compound; case; theory; CQ(⁶⁹Ga) [MHz]; Voronoi atomic spin population ρ [electrons]
GaN; W interstitial (Wᵢ), charge +1, spin 1/2, about Cs symmetry, nucleus: Ga with 4 N at 1.88 to 1.96 Å, 3.51 Å from the atom with the most spin; DD-PBE0 on HSE06 geometries; 15.7; 0.005